unsupported (001) nanosheet comprising 6 cationic layers of antipolar Pbca-HfO2, indexed using lattice constants 10.0 × 5.2 × 5.0 Å, uncoated, 1 V_O and 2 Hf-site Y per lateral cell of 52 Å², dopants confined to the outermost cation plane; r²SCAN+rVV10 (remark: not checked against measurements); ⟨ECoN⟩ of Y: 4.8; mean Y bond distance: 2.194 Å; average Bader charge of Y: 2.16 e; minimum distance between yttrium atoms: 3.36 Å; d_min(Y–V_O): 2.14 Å; average change in the vectors between bonded atoms far from any dopant: 0.00 Å